Calculated properties

- Ti6GaSn2 (space group P31m), C_i[0], 27 atoms/cell: HSE06 D(E) averaged from about 0.4 eV below to about 0.4 eV above EF 0.555 states/eV per atom
- YB (space group R-3m), Ga_B, on 1 of 14 sublattice sites: PBEsol D(E) averaged from about 0.4 eV below to about 0.4 eV above EF 0.733 states/eV per atom
- Tl2MnCl2Br4 (space group I4/mmm), neutral Cl-on-Mn antisite, 36-atom cell: r²SCAN theoretical widest DOS gap near the Fermi level EF 0.201 eV
- magnesium metavanadate (space group C2/c): HSE06 theoretical widest DOS gap near the Fermi level EF 4.443 eV, theoretical gap between the highest occupied and lowest unoccupied levels 4.443 eV
- InAl3AsSb3 (space group Cm): HSE06 a-axis lattice constant 14.37 angstrom, b-axis lattice constant 4.342 angstrom, length of lattice vector c 7.523 angstrom, crystal density 4.571 g/cm³, mean distance to the closest neighbouring atom 2.599 angstrom, conventional unit cell angle β 100.0 deg
- alpha-GeSe (space group Pnma), Co substituting for Ge, 1 in 16: HSE06 (remark: doubtful: it includes the strain energy of another functional's geometry) substitutional energy -0.27 eV
- V5Si (100) surface (space group Cmmm), 8.1 Å thick film: MVS theoretical energy band gap 0.00 eV
- Co3PdNi6 (space group P21/m), (010) surface, 7.0 Å film: PBEsol γ_surf 2.58 J m-2
- Ca2RhF8 (space group C2/m): SevenNet-l3i5 (machine-learned potential) V/N 14.2 Å3/atom
- IrNi2Sb6 (space group P-31m): MACE-MPA-0 (machine-learned potential) bulk elastic modulus 99 GPa
- TiCo (001) surface (space group Cmcm), 6.0 Å thick film: PBEsol work function φ 4.39 eV
- G-phase MnAl12, W_Mn, on 1 of 4 sublattice sites: PBEsol D(E) averaged from about 0.4 eV below to about 0.4 eV above EF 0.310 states/eV per atom
- WMoCrC3 (space group P3m1): PBEsol D(E) averaged from about 0.4 eV below to about 0.4 eV above EF 0.254 states/eV per atom
- PdAu4Ag3, (100) thin film, ~10 Å thick ({110} of the parent tetragonal lattice), outermost Ag replaced by Li: HISS work function φ 4.22 eV
- Mg6CuGa2 (space group P-62m), Ga_Mg[0] (13-fold site), 27 atoms per supercell, pure elements as reference: r²SCAN defect formation energy 0.40 eV
- trigonal silver fulminate (AgNCO), Se_O, on 1 of 6 sublattice sites: r²SCAN a-axis lattice constant 15.58 angstrom, length of lattice vector c 5.784 angstrom, average nearest-neighbor distance at the doped site 1.789 angstrom, volumetric strain based on volume per atom 5.108 %
- SnGe2 (100) surface (space group I-4m2), 6.3-Å-thick slab passivated with hydrogen: HSE12+SOC (remark: doubtful: this k-mesh is coarse for a metal) ionisation energy 4.93 eV
- TiMn2Ga5 (space group I4/mmm): r²SCAN (remark: without LO-TO splitting) highest-frequency Γ mode without LO–TO splitting 263 cm⁻¹
- PdCoNiAuIn6 (space group Pm): r²SCAN mean nearest-neighbour (NN) distance of nickel for a coordination number of 11 2.827 angstrom, mean nearest-neighbour (NN) distance of cobalt for a coordination number of 11 2.832 angstrom
- TaZn8 (100) surface (space group I4/mmm), 12.3 Å thick film: WC work function φ 3.91 eV
- VNiP (space group P-62m), Se_P (3-fold site), on 1 of 9 sublattice sites: HSE06 D(E) averaged from about 0.4 eV below to about 0.4 eV above EF 0.349 states/eV per atom
- SrLa5In4 (space group P4/mmm): PBEsol D(E) averaged from about 0.4 eV below to about 0.4 eV above EF 1.056 states/eV per atom
- Cu2SiSe4 (101) surface (space group I-42m), 4.7 Å thick film: HSE06 work function φ 6.06 eV
- La2MnIr3P4 (space group P-4m2), neutral P vacancy (site 1 of 3), 30-atom cell, from the pure elements: r²SCAN (remark: doubtful: the cells may be in different spin or electronic states, so their differences needn't come from the stated change) defect formation energy -0.19 eV
- Mo3Rh (space group Pm-3n): HSE12s D(E) averaged from about 0.4 eV below to about 0.4 eV above EF 0.903 states/eV per atom
- Fe6Co3PtNi2 (space group P4/mmm), Zn substituting for Fe (site 2 of 3), 16.7% Zn: HSE06 D(E) averaged from about 0.4 eV below to about 0.4 eV above EF 0.303 states/eV per atom, spin polarization near the Fermi level -28.33 %, net spin magnetisation per cell 23.26 Bohr magnetons, maximum atom-resolved spin moment 3.496 Bohr magnetons
- niobium(IV) telluride (space group Cm): HSE06+D3(BJ) D(E) averaged from about 0.4 eV below to about 0.4 eV above EF 0.600 states/eV per atom
- EuHg3 (0001) surface (space group P63/mmc), 7.6 Å thick film: PBEsol (remark: not the ground state) net magnetization 1.84 μ_B/atom
- LaZrGe (space group P4/nmm), V_La[0], 24 atoms/cell: PBEsol D(E) averaged from about 0.4 eV below to about 0.4 eV above EF 1.163 states/eV per atom
- Sn2PtS6, neutral Sn-on-S antisite (next to 3 Sn) in a sheet, 27-atom cell, from the pure elements: r²SCAN defect formation energy 3.00 eV
- CdHg2SeTe2 (space group Cmc21): HSE06 theoretical energy band gap 0.45 eV
- copper sesquioxide (space group Cmmm), Zn_Cu (site 2 of 3), on 1 of 12 sublattice sites: PBEsol D(E) averaged from about 0.4 eV below to about 0.4 eV above EF 0.647 states/eV per atom, spin polarization near the Fermi level -2.62 %, net spin magnetisation per cell 1.982 Bohr magnetons, maximum atom-resolved spin moment 0.137 Bohr magnetons